Computed values

When a Zn atom (neighbours O at 1.95, 1.95, 1.98 and 2.00 Å; nearest metal Zn at 2.93 Å; 4.25 Å from the defect) at an O vacancy (charge +1; the missing O was bonded to 2 Ga and 2 Zn; nearest metals Ga at 1.6 Å, Zn at 1.9 Å, Zn at 2.4 Å, Ga at 2.4 Å and Zn at 3.5 Å) in amorphous InGaZnO₄ is calculated with DFT (r2SCAN) (remark: not checked against measurements; a learned potential made the glass; the isotropic part lacks core polarization; this form is never the stable one in HSE06), the zinc-67 isotropic hyperfine constant is 10.3 MHz, the principal ⁶⁷Zn hyperfine coupling constant of smallest magnitude is 8.9 MHz, the ⁶⁷Zn HFC tensor principal value of intermediate magnitude is 9.6 MHz and the largest-magnitude principal component of the zinc-67 hyperfine interaction is 12.4 MHz.